Simulation summary

With r2SCAN+rVV10//rev-vdW-DF2, we obtain for Al(CH₃CH(CH₂)CH₃)I2 adsorbed at the (110) face of Al₃Ta with Al termination (remark: the same calculation in rev-vdW-DF2 missed its lab check) an adsorbate binding energy (negative = attractive) of -2.42 eV and a formation energy relative to Al(s), CH₄(g), HI(g) and H₂(g) of -1.57 eV. With HSE06-D3//r2SCAN+rVV10, we obtain for SiMe2(NMe2)2 adsorbed on α-cristobalite SiO2(101) with 4.9 Si-CH3 per nm² (adsorbed as the whole molecule, 0.61 per square nanometre) (remark: not checked against measurements) an electronic adsorption energy ΔE_ads, exothermic negative of -0.52 eV. Calculations on the H₂S adsorption complex on OH-covered amorphous Al₂O₃, with 7.2 OH groups/nm² (adsorbed as the whole molecule, 0.90 per square nanometre) with RPA@PBEsol//r2SCAN+rVV10 (remark: not checked against measurements; one small patch, and a learned potential made the glass; the surface is metastable, as it has a lower form) yield an electronic adsorption energy ΔE_ads, exothermic negative of -0.41 eV. With rev-vdW-DF2, we obtain for O2 adsorbed on Ru(0001) precovered with 1.3 chd per nm² (1.59 nm² cell, chd: 1,3-cyclohexadiene) (remark: this method missed its lab check on clean surfaces; an adsorbed state may be short-lived; the search may have missed a lower arrangement of the layer) an adsorbate binding energy (negative = attractive) of -2.35 eV. Calculations on SiH₃F adsorbed on the (110) facet of tetragonal-phase MoSi₂ terminated by molybdenum and silicon with RPBE//rev-vdW-DF2 (remark: the same calculation in rev-vdW-DF2 missed its lab check) yield an adsorbate binding energy (negative = attractive) of -0.67 eV and a formation energy E_f with respect to gaseous HF, SiH₄ and H₂ of -1.65 eV. With rev-vdW-DF2//r2SCAN+rVV10, we obtain for SiH3(NMe2) adsorbed on fluorinated monoclinic HfO2(-111), with 18.3 F per nm² (adsorbed as the whole molecule, 0.76 per square nanometre) (remark: not checked against measurements; the surface is metastable, as it has a lower form; a bond of the surface opens) an electronic adsorption energy ΔE_ads, exothermic negative of -0.61 eV. With HSE06-D3//r2SCAN+rVV10, we obtain for AlMe2(OiPr) adsorbed on Si(110), with one H on each top Si atom (adsorbed as the whole molecule, 0.80 per square nanometre) (remark: not checked against measurements; counts from the monomer, though the vapour can be largely dimers) an electronic adsorption energy ΔE_ads, exothermic negative of -0.66 eV. With ωB97M-V//r2SCAN+rVV10, we obtain for Si₂Cl₆/freestanding 1L-MoS₂ with V_S in the top S plane at a concentration of 1 per 16 sites of that plane (adsorbed as the whole molecule, 0.72 per square nanometre) (remark: not checked against measurements) an electronic adsorption energy ΔE_ads, exothermic negative of -0.69 eV. Calculations on Mo(321) with adsorbed MoO₂ with optB88-vdW//rev-vdW-DF2 (remark: the same calculation in rev-vdW-DF2 missed its lab check) yield an adsorbate binding energy (negative = attractive) of -7.57 eV and a reaction energy of formation from solid molybdenum, gaseous H₂O and gaseous H₂ of -3.59 eV. With RPA+rSE@PBEsol//r2SCAN+rVV10, we obtain for adsorbed TMA on the clean In₀.₅Ga₀.₅As (110) facet (adsorbed as the whole molecule, 0.69 per square nanometre) (remark: not checked against measurements; the alloy is an ordered stand-in; counts from the monomer, though the vapour can be largely dimers) an electronic adsorption energy ΔE_ads, exothermic negative of -1.19 eV.